{"compound": "ordered GaTe0.25Se0.375S0.375", "space_group": "No. 156", "method": "PBE+D3(BJ)", "ΔH_f [eV per atom]": -0.5}
{"compound": "FeAg2O2F", "space_group": "No. 12", "method": "PBE+U", "ΔH_f [eV per atom]": -1.1}
{"compound": "TaWS3Se", "system": "2D slab", "method": "GGA-PBEsol", "ΔH_f [eV per atom]": -0.9}
{"compound": "Sc5C3N", "space_group": "No. 186", "method": "GGA-PBE", "remark": "doubtful: it includes the strain energy of another functional's geometry", "ΔH_f [eV per atom]": -0.7}
{"compound": "lutetium tantalum oxide LuTaO4", "space_group": "No. 115", "method": "GGA-PBE", "ΔH_f [eV per atom]": -3.1}
{"compound": "lanthanum scandium thallium carbide La3Sc3Tl2C2", "space_group": "No. 115", "method": "PET-OMat-S (machine-learned potential)", "ΔH_f [eV per atom]": -0.4}
{"compound": "barium copper molybdenum selenide Ba2CuMoSe6", "space_group": "No. 87", "method": "GGA-PBEsol", "ΔH_f [eV per atom]": -0.9}
{"compound": "lanthanum selenide La2Se3", "space_group": "No. 166", "method": "LDA", "ΔH_f [eV per atom]": -1.8, "measured": "La2Se3 (cubic, I-43d): formation enthalpy = -933 kJ/mol (298 K)"}
{"compound": "ordered In0.4Ga0.2Al0.4N", "space_group": "No. 160", "method": "PET-OMat-S (machine-learned potential)", "ΔH_f [eV per atom]": -0.6}
{"compound": "MgY2P2Br2", "space_group": "No. 160", "method": "PET-OMat-S (machine-learned potential)", "ΔH_f [eV per atom]": -1.3}
{"compound": "sodium nickel arsenide Na2NiAs2", "space_group": "No. 63", "method": "GGA-PBE", "remark": "doubtful: it includes the strain energy of another functional's geometry", "ΔH_f [eV per atom]": -0.3}
{"compound": "ordered Cd0.4Zn0.6Se0.4Te0.6", "space_group": "No. 160", "method": "GGA-PBE", "ΔH_f [eV per atom]": -0.5}
{"compound": "ordered PbGe0.5Si0.5O4", "space_group": "No. 12", "method": "vdW-DF-C09", "ΔH_f [eV per atom]": -1.5}
{"compound": "ZnPb2SeTe2", "space_group": "No. 107", "method": "r²SCAN", "ΔH_f [eV per atom]": -0.4}
{"compound": "ScBN2", "space_group": "No. 8", "method": "LDA", "remark": "doubtful: it includes the strain energy of another functional's geometry", "ΔH_f [eV per atom]": -1.3}
{"compound": "barium niobium tin oxide Ba2NbSnO6", "space_group": "No. 123", "method": "GGA-PBEsol", "ΔH_f [eV per atom]": -2.6}
{"compound": "tin carbide Sn2C3", "space_group": "No. 160", "method": "PET-MAD-S 1.6 (machine-learned potential)", "remark": "doubtful: it includes the strain energy of another functional's geometry", "ΔH_f [eV per atom]": 1.3}
{"compound": "SnSi2Ge3", "space_group": "No. 8", "method": "PET-OMAD-S (machine-learned potential)", "ΔH_f [eV per atom]": 0.1}
{"compound": "beta-PbF2", "system": "initial structure: fluorite", "method": "GGA-PBEsol", "ΔH_f [eV per atom]": -2.4, "measured": "formation enthalpy = -161.6 kcal/mol (β, 298 K)"}
{"compound": "cadmium manganese telluride CdMnTe2", "space_group": "No. 160", "method": "r²SCAN", "remark": "not the ground state; doubtful: it includes the strain energy of another functional's geometry", "ΔH_f [eV per atom]": -0.6}
{"compound": "HfMg2SiO6", "space_group": "No. 146", "method": "r²SCAN", "remark": "doubtful: it includes the strain energy of another functional's geometry", "ΔH_f [eV per atom]": -3.2}
{"compound": "IrNi3Ge2Si2", "space_group": "Pm", "method": "r²SCAN+rVV10", "remark": "doubtful: it includes the strain energy of another functional's geometry", "ΔH_f [eV per atom]": -0.4}
{"compound": "Ni2Na2B2O7", "space_group": "No. 9", "method": "PBE+U", "ΔH_f [eV per atom]": -1.9}
{"compound": "HfZrN2", "space_group": "Fdd2", "method": "LDA", "remark": "doubtful: it includes the strain energy of another functional's geometry", "ΔH_f [eV per atom]": -2.1}